Computed values

bare monoclinic ZrO2(-111), surface Zr atom (bonded to 6 O, and to N of the adsorbate; 0.8 Å below the adsorbate-free surface's top heavy atom) beside reacted Ta(NtBu)(NEt2)3 (split into C12H29N3Ta (on O and Zr) and C4H10N (on Zr)), coverage 0.56 per nm² by PBEsol ΔSCF on r2SCAN+rVV10 geometries (remark: its lab check passed, but had no case like this; other products may be lower; less sure for a transition metal in a compound) => XPS chemical shift of Zr 3d5/2 from the substrate component 0.12 eV